crystal; space group; system; theory; remark; result
Ir6CrMnSi8; R3; -; RPBE; -; "DOS within ~0.4 eV of E_F 0.490 states/eV per atom; spin polarisation near the Fermi level -7.62 %; highest spin moment of any atom 1.739 μ_B"
In2Ga4AsSb5; Pm; Si substituting for In (next to 4 Sb), 1 in 4; PBEsol; doubtful; DOS within ~0.4 eV of E_F 0.138 states/eV per atom
PdPtSi2; Pmn21; point defect Ga_Si (site 2 of 2), 12.5% Ga; PBEsol; -; DOS within ~0.4 eV of E_F 0.232 states/eV per atom
rock-salt TiN; Fm-3m; Bi substituting for Ti, 1 in 16; revPBE; -; DOS within ~0.4 eV of E_F 0.383 states/eV per atom
FePtPd2Ni4; P4mm; neutral Fe-on-Ni antisite (next to 4 Ni, 4 Pd and 4 Pt), 32-atom cell; r2SCAN; -; "DOS within ~0.4 eV of E_F 0.869 states/eV per atom; spin polarisation near the Fermi level -62.33 %; M_tot per cell 31.33 μ_B; highest spin moment of any atom 3.361 μ_B"
MgGeNSb; P3m1; -; LDA; -; DOS within ~0.4 eV of E_F 0.106 states/eV per atom
ZrTiSi2; Pm; -; AM05; doubtful: the average over energy may be far from the value at the Fermi level itself, and can even change the other way; DOS within ~0.4 eV of E_F 0.363 states/eV per atom
FeB-type lanthanum monosilicide; -; point defect V_Si (q = 0), 32-atom cell; PBEsol; -; DOS within ~0.4 eV of E_F 0.870 states/eV per atom